Simulation summary

CaWO4 (space group I41/a), (001) surface plane, film 8.6 angstroms in thickness by GGA-PBE => average nearest-neighbor distance 1.904 Å, vertical distance between the film's topmost and bottommost nuclei 7.667 Å, minimum interatomic distance 1.782 Å